compound; space group; theory; number of electrons in occupied 5p states per Ba atom; barycentre of the filled part of the Ba 5p band referenced to the valence band edge Ev [eV]; number of electrons in occupied 3d states per Co atom; barycentre of the filled part of the Co 3d band referenced to the valence band edge Ev [eV]; number of electrons in occupied 4d states per Mo atom; barycentre of the filled part of the Mo 4d band referenced to the valence band edge Ev [eV]
Ba2CoMoO6; Fm-3m; r2SCAN+U; 5.9; -10.74; 7.2; -2.64; 3.4; -4.44